Calculated properties

Task: estimate the PBEsol result for Tl2SrTi2O6 [No. 139].
Answer: magnetic moment per atom 0.0 Bohr magnetons per atom

Q: What does r²SCAN give for TiTaW6Hg [No. 129]?
A: The magnetic moment per atom is 0.0 Bohr magnetons per atom.

Task: estimate the r²SCAN result for Ti3Pt7Au4 [No. 65].
Answer: magnetic moment per atom 0.0 Bohr magnetons per atom

Q: What does r2SCAN+rVV10 give for CdSc2SeS3 [No. 166]?
A: The magnetic moment per atom is 0.0 Bohr magnetons per atom.

Q: What does HSE06 give for Ca3Cu12SnO16 [C2/m] (remark: the magnetic order is undecided)?
A: The magnetic moment per atom is 0.1 Bohr magnetons per atom.

Task: estimate the r²SCAN result for MoAlSi [No. 5].
Answer: magnetic moment per atom 0.0 Bohr magnetons per atom

Q: What does HSE06 give for GaReO4 [No. 12]?
A: The magnetic moment per atom is 0.0 Bohr magnetons per atom.

Q: What does r²SCAN give for La2SiC [No. 63]?
A: The magnetic moment per atom is 0.0 Bohr magnetons per atom.

Q: What does r²SCAN give for La2Y8HgN10 [I4/mmm]?
A: The magnetic moment per atom is 0.0 Bohr magnetons per atom.

Task: estimate the r²SCAN result for Ti2GeO6 [I4/m].
Answer: magnetic moment per atom 0.0 Bohr magnetons per atom

Task: estimate the r²SCAN result for Na2Mg2Hf4AgCdB10 [No. 156].
Answer: magnetic moment per atom 0.0 Bohr magnetons per atom

Q: What does r²SCAN give for Ni7Cu6AlGe2 [No. 47]?
A: The magnetic moment per atom is 0.0 Bohr magnetons per atom.